FeIn₃ (P4₂/mnm)
functional: SevenNet-0 (machine-learned potential)
remark: doubtful: it relaxed to a cell whose proportions differ from the given one's by over 8%
lowest optical phonon frequency at Γ (imaginary shown as negative): 17.83 cm⁻¹

Ca₃CoC₄ (C2/m)
functional: DFT-PBEsol
lowest optical phonon frequency at Γ (imaginary shown as negative): 79.62 cm⁻¹